LDA gives a (110) film of RhNiCuGa (about 8 Å thick, with Au for the outermost Cu) (remark: doubtful) an electronic DOS in a window of about ±0.2 eV centered on the Fermi energy of 0.700 states/eV per atom.
HISS+SOC predicts that the (1 0 0) face of intermetallic PdCu₃ (I4/mmm) (7.4 Å film) (remark: doubtful: it includes the strain energy of another functional's geometry) has a specific surface energy of 1.41 J/m2.
r²SCAN gives the (10-10) surface of CsMgI3 (P63/mmc) (7.0 Å film) a valence band maximum below the vacuum level of 5.55 eV.
LDA gives the (112̄0) face of intermetallic MnCuGa (P6₃/mmc) (8.2 Å film) a magnetic moment per atom of 1.05 μB/atom.
PET-OMat-S (machine-learned potential) gives the neutral Liᵢ defect in Na₅H₄F (R3̄m) (40-atom cell, from the pure elements) an E_form of 1.43 eV.
r²SCAN predicts that the neutral Teᵢ defect in Zn₃Se₂Te (P3m1) (48-atom cell) has a largest host-atom relaxation distance of 1.172 Å.
r²SCAN gives a (001) film of intermetallic HfCoAl₂ (about 13 Å thick (on the ordered crystal's own axes)) an electron work function of 4.02 eV.
HSE06 predicts that the (1 0 0) face of intermetallic NbW₂Mo₄ (I4mm) (7.9 Å film) has an electron work function of 3.92 eV.
GGA-PBEsol gives the Sn_Bi defect (next to 4 Au and 6 Sb) in In₃Au₄Sb₃Bi₂ (Cm) (1 in 6) an electronic DOS in a window of about ±0.4 eV centered on the Fermi energy of 0.380 states/eV per atom.
GGA-PBEsol predicts that Sn substituting for Al (site 1 of 3) in RuCu4Al10 (I4/mmm) (1 in 20) has a substitutional energy of 0.40 eV.
optB88-vdW gives the neutral V_Mg defect (next to 1 Al, 10 Mg and 1 Sn) in intermetallic Mg₁₄AlSn (P312) (48-atom cell, from the pure elements) (remark: doubtful: it includes the strain energy of another functional's geometry) an E_form of 0.51 eV.
HSE06 gives the (010) surface of WAs2 (C2/m) (4.9 Å film) a computed bandgap of 0.00 eV.
GGA-PBEsol gives the neutral V_Ga defect in platinum gallium germanide Pt₆GaGe (I4̄2m) (32-atom cell, from the pure elements) an E_form of 2.81 eV.
GGA-PBEsol gives the Ge_Si defect (8-fold site) in scandium platinum aluminum silicide Sc₂Pt₄AlSi₃ (P4̄m2) (1 in 12) an electronic DOS in a window of about ±0.4 eV centered on the Fermi energy of 0.516 states/eV per atom.
LDA gives intermetallic In₃Sn (Pm3̄m) (remark: doubtful) an electronic DOS in a window of about ±0.2 eV centered on the Fermi energy of 0.395 states/eV per atom and a mean carrier speed at the Fermi energy of 11.51 10⁵ m/s.
r²SCAN+rVV10 predicts that the neutral V_Zn defect in a sheet of lead zinc telluride PbZnTe₂ (36-atom cell, from the pure elements) (remark: doubtful: it includes the strain energy of another functional's geometry) has an E_form of 1.81 eV.